compound, case, functional, result
isolated neutral Ni–Ru diatomic system, energetically most favorable electronic state identified, scalar-relativistic r2SCAN, energy of the next electron configuration found above the lowest (1.6 Å apart) 0.35 eV; energy of the next electron configuration found above the lowest (1.8 Å apart) 0.58 eV; energy of the next electron configuration found above the lowest (2 Å apart) 0.48 eV
isolated neutral P–I diatomic system, energetically most favorable electronic state identified, scalar-relativistic r2SCAN, energy of the next electron configuration found above the lowest (0.25 Å apart) 0.34 eV; energy of the next electron configuration found above the lowest (0.3 Å apart) 0.42 eV; energy of the next electron configuration found above the lowest (0.35 Å apart) 0.14 eV; energy of the next electron configuration found above the lowest (0.4 Å apart) 0.73 eV; energy of the next electron configuration found above the lowest (0.45 Å apart) 0.71 eV; energy of the next electron configuration found above the lowest (0.6 Å apart) 0.02 eV
an isolated pair of neutral As and Te atoms, lowest electronic state found, scalar-relativistic r2SCAN, energy of the next electron configuration found above the lowest (0.8 Å apart) 0.31 eV; energy of the next electron configuration found above the lowest (0.9 Å apart) 0.85 eV
isolated neutral Cd–W diatomic system, energetically most favorable electronic state identified, scalar-relativistic r2SCAN, energy of the next electron configuration found above the lowest (0.9 Å apart) 0.36 eV; energy of the next electron configuration found above the lowest (1 Å apart) 0.13 eV; energy of the next electron configuration found above the lowest (1.1 Å apart) 0.15 eV; energy of the next electron configuration found above the lowest (1.2 Å apart) 0.51 eV; energy of the next electron configuration found above the lowest (1.3 Å apart) 0.95 eV; energy of the next electron configuration found above the lowest (1.4 Å apart) 0.42 eV
isolated neutral Ar–In diatomic system, energetically most favorable electronic state identified, scalar-relativistic r2SCAN, energy of the next electron configuration found above the lowest (3.25 Å apart) 0.34 eV
an isolated pair of neutral Rh and Te atoms, lowest electronic state found, scalar-relativistic r2SCAN, energy of the next electron configuration found above the lowest (1.1 Å apart) 0.20 eV; energy of the next electron configuration found above the lowest (1.2 Å apart) 0.20 eV; energy of the next electron configuration found above the lowest (1.3 Å apart) 0.74 eV; energy of the next electron configuration found above the lowest (1.4 Å apart) 0.48 eV; energy of the next electron configuration found above the lowest (1.5 Å apart) 0.01 eV; energy of the next electron configuration found above the lowest (1.6 Å apart) 0.20 eV
an isolated pair of neutral Na and Sb atoms, lowest electronic state found, scalar-relativistic r2SCAN, energy of the next electron configuration found above the lowest (2.2 Å apart) 0.19 eV; energy of the next electron configuration found above the lowest (2.4 Å apart) 0.43 eV; energy of the next electron configuration found above the lowest (2.6 Å apart) 0.59 eV
isolated neutral Zn–Cd diatomic system, energetically most favorable electronic state identified, scalar-relativistic r2SCAN, energy of the next electron configuration found above the lowest (0.45 Å apart) 0.29 eV; energy of the next electron configuration found above the lowest (0.9 Å apart) 0.83 eV; energy of the next electron configuration found above the lowest (1.1 Å apart) 0.15 eV; energy of the next electron configuration found above the lowest (1.2 Å apart) 0.41 eV; energy of the next electron configuration found above the lowest (1.3 Å apart) 0.45 eV; energy of the next electron configuration found above the lowest (1.4 Å apart) 0.14 eV
isolated neutral P–Ti diatomic system, energetically most favorable electronic state identified, scalar-relativistic r2SCAN, energy of the next electron configuration found above the lowest (0.5 Å apart) 0.74 eV; energy of the next electron configuration found above the lowest (0.7 Å apart) 0.27 eV; energy of the next electron configuration found above the lowest (0.8 Å apart) 0.20 eV; energy of the next electron configuration found above the lowest (0.9 Å apart) 0.26 eV; energy of the next electron configuration found above the lowest (1 Å apart) 0.81 eV; energy of the next electron configuration found above the lowest (1.1 Å apart) 0.18 eV
isolated neutral Co–Ag diatomic system, energetically most favorable electronic state identified, scalar-relativistic r2SCAN, energy of the next electron configuration found above the lowest (0.3 Å apart) 0.49 eV; energy of the next electron configuration found above the lowest (0.45 Å apart) 0.52 eV; energy of the next electron configuration found above the lowest (0.6 Å apart) 0.06 eV; energy of the next electron configuration found above the lowest (0.7 Å apart) 0.17 eV; energy of the next electron configuration found above the lowest (0.8 Å apart) 0.19 eV; energy of the next electron configuration found above the lowest (0.9 Å apart) 0.13 eV
isolated neutral Zr–Bi diatomic system, energetically most favorable electronic state identified, scalar-relativistic r2SCAN, energy of the next electron configuration found above the lowest (2.2 Å apart) 0.19 eV; energy of the next electron configuration found above the lowest (2.4 Å apart) 0.13 eV
an isolated pair of neutral Ga and Se atoms, lowest electronic state found, scalar-relativistic r2SCAN, energy of the next electron configuration found above the lowest (0.25 Å apart) 0.40 eV; energy of the next electron configuration found above the lowest (0.45 Å apart) 0.92 eV; energy of the next electron configuration found above the lowest (0.5 Å apart) 0.24 eV; energy of the next electron configuration found above the lowest (0.6 Å apart) 0.25 eV